First-principles data

HSE06 predicts that interstitial Fe (Fe_i) in bixbyite dysprosia has a nearest-neighbour Fe–O distance, charge state +3 of 1.84 Å, a nearest-neighbour Fe–O distance, charge state +2 of 2.06 Å, a nearest-neighbour Fe–O distance, charge state +1 of 2.26 Å, a nearest-neighbour Fe–O distance, charge state 0 of 2.32 Å and a nearest-neighbour Fe–O distance, charge state -1 of 1.98 Å.